{"formula": "Ba2Sr4ZrO8", "sg": "I4/mmm, tetragonal", "xc": "HSE06", "remark": "doubtful: it includes the strain energy of another functional's geometry", "ΔE_mix vs. Fm-3m Sr6ZrO8 and Fm-3m Ba6ZrO8 [meV/atom]": 33.61}